We ran r²SCAN on V_Ga at the P core of the Lomer edge dislocation in GaP (space group F4̄3m) (Burgers vector 1/2⟨110⟩, line along ⟨110⟩, glide plane (001), core structure: 5/7 ring, one defect per 15.4 Å of line) (remark: this method missed its lab check in Si; may be much too strong, as the cell's other dislocations add to the shear; includes the potential of a charged line, which depends on the cell; the crystal between the cell's cores is strongly sheared) and found that its dislocation binding energy with the Fermi level at the middle of the band gap, positive if attractive, defect charge -2 in the bulk and -1 at the dislocation core is 2.18 eV, its binding energy to the dislocation in charge state -1 (positive = attractive) is 2.52 eV, its binding energy to the dislocation in charge state -2 (positive = attractive) is 1.97 eV and its binding energy to the dislocation in charge state -3 (positive = attractive) is 2.21 eV.

We ran BEEF-vdW on rev-vdW-DF2 geometries on an ordered monolayer of the aminosilane C12H29NSi (O-H* + R-SiMe2(NMe2) → O-SiMe2R* + HNMe2, R = octyl) on hydroxylated m-ZrO₂(1̄11), 4.5 bridging OH groups per nm² (coverage 2.25 molecules nm⁻², 1 per surface cell) (remark: this kind of calculation missed its lab check; such changes were mostly too negative; includes a rearrangement of the surface) and found that its ΔWF upon coating (vacuum-level offset, band bending not included) is 0.18 eV.

We ran HSE06 on r²SCAN geometries on an In atom (bonded to 6 O; 2.67 Å from the defect) at interstitial H (charge +1; as a hydroxyl; nearest metals In at 2.4 Å, Zn at 2.5 Å, In at 2.6 Å, In at 2.7 Å and In at 3.0 Å) in a-In–Ga–Zn–O with cation ratio In:Ga:Zn = 5:1:6 (remark: such values missed their lab check, which had only other elements; a learned potential made the glass) and found that its ¹¹⁵In quadrupole coupling C_Q (eQV_zz/h) is 250 MHz.

When a pair made of a substitutional Mg impurity at the Si site and a substitutional vanadium impurity at the Si site in 4H-SiC (space group P6₃mc) (4H host, +1 charge state, spin-1 center at hexagonal and quasi-cubic Si sites, symmetry close to Cs) is calculated with PBEsol on HSE06 geometries (remark: such values missed their lab check; not corrected for spin contamination; values under 150 MHz may be the supercell's), the spin-spin contribution to the zero-field splitting D is 1063 MHz and the spin-spin ZFS parameter abs(ESS) is 124 MHz.

We ran r²SCAN molecular dynamics on one impact of a neutral 25 eV Ar atom on silicon (100)-(2×1) with each dimer atom bonded to one chlorine, after 3.4 per nm² of the chlorine is replaced by fluorine (normal incidence, aimed 0.1 Å from the highest Si atom, on a line passing 0.58 Å from an F 1.5 Å above the top and 0.10 Å from an Si at the top, slab at 0 K) (remark: not checked against measurements; one trajectory, not a mean) and found that its number of slab bonds broken and not re-formed between the remaining atoms after relaxation is 2 and its number of bonds created between the surviving slab atoms after relaxation is 2.

When the (B(Mg)–Ga(Mg)) defect complex in MgO (charge +1, spin 1/2, about Cs symmetry, nucleus: Mg with 6 O at 2.04 to 2.12 Å and 1 B at 2.53 Å, 2.53 Å from the atom with the most spin) is calculated with DD-PBE0 on HSE06 geometries (remark: this charge is never the stable one), the ²⁵Mg nuclear quadrupole coupling constant is -1.52 MHz and the local spin population from Voronoi analysis is 0.005 electrons.

When a missing Si atom close to the Si₄O₅N₂/Si(001) heterointerface (1.0 Å into the Si from interface 1, at a site bonded to 1 O + 3 Si) is calculated with HSE06 (remark: one site in one model; a nearby site is lower; a lower state of another sort isn't counted; this method missed its lab check), the effective electron correlation energy, U_eff, of the defect in charge state 0 is 0.96 eV.

We ran RPBE on AlP (space group F-43m) (in tension along [110], other stresses relaxed) and found that its true tensile stress at 1% strain is 1.21 GPa, its true tensile stress at 2.5% strain is 2.94 GPa, its true tensile stress at 5% strain is 5.58 GPa, its true tensile stress at 7.5% strain is 7.95 GPa, its true tensile stress at 10% strain is 10.0 GPa and its true tensile stress at 12.5% strain is 11.8 GPa.

We ran binary-encounter-Bethe (BEB) theory on G0W0 levels//ωB97X-D3(BJ) on gaseous ZnH(NEtMe) (name: (ethylmethylamido)hydridozinc) (remark: not checked against measurements) and found that its incident electron energy at maximum ionization cross section is 79 eV.

When the Co(Ti) defect in rutile TiO₂ (space group P4₂/mnm) (charge -1, spin 2, about D2h symmetry, nucleus: O with 2 Ti at 1.93 to 1.94 Å and 1 Co at 1.97 Å, 1.97 Å from the atom with the most spin, mean of 2 alike) is calculated with HSE06 (remark: the ground state is unsure), the site-projected net spin of p character (PAW sphere) is 0.100 electrons.

When a freestanding 0.52 nm thick membrane with (0001) surface orientation, made of Pd₂Al₃ (space group P3̄m1) (5-atomic-layer slab, Al-terminated on both sides, unrelaxed spacing of 1.02 Å to the subsurface Pd layer) is calculated with RPBE on rescaled r²SCAN geometries (remark: this method missed its lab check on elements' work functions), the workfunction ϕ is 4.28 eV.

When the breakup of the adsorbed acetylacetonate complex Co(CH₃C(O)CC(CH₃)O)(acac) into the adsorbates Co(acac) and CH₃C(O)CC(CH₃)O on cobalt/silicon-terminated CoSi₂(110) (acac: acetylacetonate) is calculated with rev-vdW-DF2 (remark: this method missed its lab check; the barrier may be too low, as DFT didn't follow the whole path; the barrier may be far too high, as the path may not begin at the reactant's lowest pose), the intrinsic activation energy of the surface step, from the adsorbed reactant is 0.54 eV.

When an O atom (of a hydroxyl; neighbours Ga at 1.93 Å (which has 4 O), Zn at 2.09 Å (4 O); H at 0.971 Å; 0.97 Å from the defect) at interstitial H (charge +1; as a hydroxyl; nearest metals Ga at 2.5 Å, Zn at 2.6 Å, In at 3.0 Å, Zn at 3.0 Å and Zn at 3.1 Å) in a-In–Ga–Zn–O with cation ratio In:Ga:Zn = 1:3:6 is calculated with LAK with a full core hole on r²SCAN geometries (remark: such values missed their lab check; a learned potential made the glass), the oxygen K-edge absorption threshold shift ΔE relative to the same atom in the absence of the defect is 1.65 eV and the O K-edge absorption centroid shift relative to the same atom without the defect is 0.85 eV.

We ran r²SCAN+rVV10 on the reaction Si-O + HBr → Si-Br + H-O of one molecule with one Si-O bond in FSG dielectric (SiOF) with [F] = 7 at.% (Si₃₆F₈O₆₈) (one site chosen for a low TS energy: bond length 1.62 Å, Si under attack bound to 1 F and 3 O, departing O bound to 2 Si, ∠Si–O–Si = 133°) (remark: barely checked against measurements; the glass is a bond-switching model; probably about 0.2 eV too low, to judge by coupled cluster on molecules) and found that its TS energy (relative to the isolated molecule and bare glass) is 0.95 eV and its activation barrier ΔE‡ referenced to the molecule's most stable precursor state at the bond is 1.33 eV.

We ran RPBE//r²SCAN+rVV10 on the etch step *AsH2 + *AsH → *As + AsH3(g) (AsH3 forming from AsH2 and a neighbouring AsH; once the site has reacted with 3 HBr) on adsorbate-free GaAs(110) (1.35 nm² surface cell) (remark: not checked against measurements; other bonds change too; the initial surface may have a lower form) and found that its reaction energy (to the separated products, at the best site found) is 0.28 eV.

When the band of the symmetric stretch of H bonded to B and Si (mixed with the antisymmetric stretch of H bonded to B and Si; one mode per cell) at the reacting site after the step B2H6(g) → BH3* + BH3(g) (at the two atoms of one dimer (bare Si and bare Si)) on otherwise H-covered Si0.25Ge0.75(001)-2×1 (2.5 nm² cell) is calculated with rev-vdW-DF2 (remark: the product may have lower forms), the wave number (harmonic) is 1631 cm^-1.